DFT results

formula & symmetry & case & functional & remark & softest optical mode frequency at q = 0 (negative if unstable) [cm^-1] \\
\hline
1T-SnS$_2$ & - & - & rev-vdW-DF2 & - & 195.6 \\
tetragonal CoPt$_5$ & P4/mmm & - & DFT (PBEsol) & - & 58.42 \\
TaCo4Ge5 & P4/mmm & - & DFT (PBEsol) & - & 42.55 \\
tetragonal CrW$_2$CN$_2$ & I4/mmm & - & PET-OMat-S (machine-learned potential) & - & -73.84 \\
CrPt5As & P4/mmm & - & PET-OMat-S (machine-learned potential) & - & 64.29 \\
monoclinic C$_7$H$_{10}$O$_5$ & P2$_1$ & under an applied pressure of 3 GPa & PET-OMAD-S+D3(BJ) (machine-learned potential) & - & 66.82 \\
CrMnIrNi & Pmmm & - & PET-OMat-S (machine-learned potential) & not the ground state & 133.2 \\
orthorhombic SrPd$_6$Bi & Cmmm & - & SevenNet-l3i5 (machine-learned potential) & - & 40.78 \\
tetragonal CaAg$_6$Sb$_2$ & P4/mmm & - & DFT (PBEsol) & - & 58.86 \\
WPd12 & Im-3 & - & DFT (PBEsol) & - & 81.35 \\
triclinic C$_{14}$H$_{14}$B$_2$N$_2$O$_{12}$Pt & P$\bar{1}$ & - & rVV10 & - & 37.85 \\
CrSb2O6 & P42/mnm & - & PET-OMat-S (machine-learned potential) & - & 68.49 \\